Calculated properties

| Compound | System | Method | Remark | E$_{vac}$ − E$_{VBM}$(bulk) averaged over both surfaces [eV] |
|---|---|---|---|---|
| antipolar o-HfO$_2$ (211) film (Pbca, freestanding, 5 cation layers thick) | indexed on a 10.0 × 5.2 × 5.0 Å cell, at -3% biaxial strain, bare | one-shot HSE06 on r²SCAN+rVV10 orbitals and geometries | this method missed its lab check; the k-mesh can miss a band edge | 8.62 |